Computed values

crystal, symmetry, functional, ρ [g/cm³], ΔE vs. competing phases [meV atom⁻¹], DOS(EF) [per eV per atom]
tetragonal AuTi2C, P4/nmm, LDA, 9.66, 84, 0.44